Computed values

At the r2SCAN level, a (041)-oriented surface of Pb₂InTe₂I [Cmcm, #63] shows a γ_surf of 0.13 J/m^2. According to r2SCAN, a (001)-oriented surface of Zn₅O₄F₂ [Pnnm, #58] has a γ_surf of 1.04 J/m^2.